formula	space group	functional	result
Ba6Ge2Br3Cl	C2/m, monoclinic	r²SCAN+rVV10	Br 4p orbital occupancy per atom 5.8; occupied Br 4p band centre relative to E_F -5.45 eV; Cl 3p orbital occupancy per atom 5.8; occupied Cl 3p band centre relative to E_F -6.24 eV
Sr2LaRh	P4/nmm	DFT-r2SCAN	La 5d orbital occupancy per atom 2.1; occupied La 5d band centre relative to E_F -1.96 eV; La 4f orbital occupancy per atom 0.2; occupied La 4f band centre relative to E_F -1.75 eV; Rh 4d orbital occupancy per atom 8.5; occupied Rh 4d band centre relative to E_F -2.10 eV
Sc3TaMn8	P1	DFT-r2SCAN	Sc 3d orbital occupancy per atom 2.0; occupied Sc 3d band centre relative to E_F -1.58 eV; Ta 5d orbital occupancy per atom 4.2; occupied Ta 5d band centre relative to E_F -1.77 eV; Mn 3d orbital occupancy per atom 5.7; occupied Mn 3d band centre relative to E_F -2.82 eV
Au4In3Ga	P2/c, monoclinic	DFT-r2SCAN	Au 5d orbital occupancy per atom 9.6; occupied Au 5d band centre relative to E_F -4.88 eV; In 5s orbital occupancy per atom 1.4; occupied In 5s band centre relative to E_F -5.15 eV; In 5p orbital occupancy per atom 1.9; occupied In 5p band centre relative to E_F -3.88 eV
Y6PtTe3Se2	C2/m	r²SCAN+rVV10	Te 5p orbital occupancy per atom 4.6; occupied Te 5p band centre relative to E_F -4.09 eV; Se 4p orbital occupancy per atom 4.6; occupied Se 4p band centre relative to E_F -5.08 eV
C13H22SSi2	P-1, triclinic	r²SCAN+rVV10	Si 3p orbital occupancy per atom 1.9; C 2p orbital occupancy per atom 3.4; normalized first moment of the occupied C 2p projected density of states about the VBM -4.59 eV; H 1s orbital occupancy per atom 0.6; normalized first moment of the occupied H 1s projected density of states about the VBM -4.93 eV; S 3p orbital occupancy per atom 4.0
Cr3NiAs4	P2/m, monoclinic	DFT-r2SCAN	As 4p orbital occupancy per atom 3.8; occupied As 4p band centre relative to E_F -3.56 eV
Ta2Co5AlB2	P4/mbm, tetragonal	DFT-r2SCAN	B 2p orbital occupancy per atom 2.8; occupied B 2p band centre relative to E_F -4.69 eV
Ni5GaAl2	I4/mmm	DFT-r2SCAN	Ni 3d orbital occupancy per atom 8.9; occupied Ni 3d band centre relative to E_F -2.08 eV; Ga 4s orbital occupancy per atom 1.2; occupied Ga 4s band centre relative to E_F -7.78 eV; Ga 4p orbital occupancy per atom 2.6; occupied Ga 4p band centre relative to E_F -4.31 eV
Hf3Ge2P	Immm, orthorhombic	DFT-r2SCAN	P 3p orbital occupancy per atom 3.8; occupied P 3p band centre relative to E_F -4.31 eV
BiBO3	R-3c, rhombohedral	DFT-r2SCAN	O 2p orbital occupancy per atom 5.0; normalized first moment of the occupied O 2p projected density of states about the VBM -4.01 eV
C8H6N2O3S	P2_12_12_1, orthorhombic	r²SCAN+rVV10	C 2p orbital occupancy per atom 2.8; normalized first moment of the occupied C 2p projected density of states about the VBM -4.75 eV; H 1s orbital occupancy per atom 0.7; normalized first moment of the occupied H 1s projected density of states about the VBM -5.60 eV; O 2p orbital occupancy per atom 4.5; normalized first moment of the occupied O 2p projected density of states about the VBM -3.23 eV
C11H12N4	C2/c	r²SCAN+rVV10	C 2p orbital occupancy per atom 2.7; normalized first moment of the occupied C 2p projected density of states about the VBM -5.43 eV; H 1s orbital occupancy per atom 0.7; normalized first moment of the occupied H 1s projected density of states about the VBM -5.80 eV; N 2p orbital occupancy per atom 3.4; normalized first moment of the occupied N 2p projected density of states about the VBM -3.84 eV
C5H22B11NSn	P-1, triclinic	r²SCAN+rVV10	Sn 5p orbital occupancy per atom 1.7; normalized first moment of the occupied Sn 5p projected density of states about the VBM -1.96 eV; B 2p orbital occupancy per atom 2.4; normalized first moment of the occupied B 2p projected density of states about the VBM -2.63 eV; C 2p orbital occupancy per atom 3.1; normalized first moment of the occupied C 2p projected density of states about the VBM -4.40 eV
C18H14N4O2S	P-1, triclinic	r²SCAN+rVV10	N 2p orbital occupancy per atom 2.9; normalized first moment of the occupied N 2p projected density of states about the VBM -5.10 eV; S 3p orbital occupancy per atom 3.8; normalized first moment of the occupied S 3p projected density of states about the VBM -3.36 eV
Pt3GaO8	R-3m, rhombohedral	r²SCAN+rVV10	Pt 5d orbital occupancy per atom 7.5; occupied Pt 5d band centre relative to E_F -3.77 eV; Ga 4s orbital occupancy per atom 0.6; occupied Ga 4s band centre relative to E_F -5.41 eV; Ga 4p orbital occupancy per atom 0.6; occupied Ga 4p band centre relative to E_F -4.55 eV